First-principles data

diamond-cubic Ge (Fd-3m) | GW (G0W0@r²SCAN) | calculated band gap: 0.8 eV
intermetallic Hf₂TiIn (P4/mmm, no. 123) | r²SCAN | wavelength (dip in reflectance): 510 nm | reflectance (dip in reflectance): 45 %
strontium calcium zinc silicide SrCaZnSi₃ (Fmmm, no. 69) | r²SCAN | shear modulus: 47.3 GPa | Young's modulus: 114 GPa | Poisson ratio: 0.21 | density: 3.50 g/cm³ | hydrostatic bulk modulus: 61.2 GPa | universal anisotropy index: 0.31
intermetallic ScHfCu₄ (F4̄3m, no. 216) | r²SCAN | states at Fermi level with spin-orbit coupling: 0.70 per eV per atom | cohesive energy with spin-orbit coupling: 4.40 eV/atom